Computed values

## PtS4Sn in P3m1, No. 156, +1.6% biaxial strain in the (0001) plane, other dimensions held
PBE+D3(BJ) results
softest optical mode frequency at q = 0 (negative if unstable): 26.97 cm^-1

## AsIn3NP in P3m1, No. 156
r2SCAN results
softest optical mode frequency at q = 0 (negative if unstable): 39.58 cm^-1

## La2NiP2Se in P-6m2, No. 187
MACE-MPA-0 (machine-learned potential) results
softest optical mode frequency at q = 0 (negative if unstable): -86.97 cm^-1

## NaSnN in P63mc, -1% uniaxial strain along [0001]
PBEsol results
softest optical mode frequency at q = 0 (negative if unstable): 40.29 cm^-1
mean electronic dielectric constant ε∞: 8.380
zero-frequency electronic refractive index (directional average): 2.895

## antifluorite lithium sulfide in Fm-3m, No. 225, -1% biaxial strain in the (001) plane
AM05 results
softest optical mode frequency at q = 0 (negative if unstable): 332.7 cm^-1
mean electronic dielectric constant ε∞: 3.884
zero-frequency electronic refractive index (directional average): 1.971
extraordinary minus ordinary refractive index: 0.003

## anatase hafnium oxide, +1% biaxial strain in the (001) plane
MACE-MPA-0+D3(BJ) (machine-learned potential) results
softest optical mode frequency at q = 0 (negative if unstable): 97.74 cm^-1

## SnS2, sheet, +1% uniaxial strain along a shortest lattice vector
MACE-MPA-0 (machine-learned potential) results
softest optical mode frequency at q = 0 (negative if unstable): 192.6 cm^-1

## AgMg in Cmcm, No. 63
PBEsol results
softest optical mode frequency at q = 0 (negative if unstable): 32.48 cm^-1